{"compound": "hauerite (manganese disulfide)", "method": "r2SCAN", "mass per unit volume [g cm⁻³]": 3.56, "energy relative to competing phases [meV per atom]": 64, "crystal binding energy relative to isolated atoms [eV/atom]": 3.76, "expt.": "density = 3.4816 g/cm³ (pyrite, 301 K, X-ray diffraction)"}
{"compound": "LaAuSn", "space_group": "F-43m", "method": "r2SCAN", "atomic volume [Å^3/atom]": 28.2}
{"compound": "MgW4O12", "space_group": "P1", "method": "Meep, on r2SCAN+U with the gap of HSE06", "polarization extinction ratio (PER) of the wire grid at 193 nm [dB]": 14.2, "wire-grid polarizer transmittance at 193 nm [%]": 25}
{"compound": "LiGe3Te4", "space_group": "Pm-3m", "method": "r2SCAN+rVV10", "mass per unit volume [g cm⁻³]": 6.07, "energy relative to competing phases [meV per atom]": 78, "crystal binding energy relative to isolated atoms [eV/atom]": 3.18, "DOS(E_F) [per eV per atom]": 0.71}